Computed values

HISS gives a C dangling bond (backed by three C) near the interface of SiO2 on diamond(111) (0.9 Å into the diamond from interface 2) (remark: one site in one model; the same calculation in HSE06 failed its lab check on Si and SiC) a transition level above valence band of diamond (+1/0) of 0.09 eV and a transition level above valence band of diamond (0/-1) of 3.73 eV.